Simulation summary

According to r2SCAN+D3(BJ)+SOC, Sc₃HfZr₂P₆ in C2/m (remark: doubtful: it includes the strain energy of another functional's geometry) has a ΔE_mix vs. R-3m ScHfP₂ and R-3m ScZrP₂ of -0.19 meV per atom.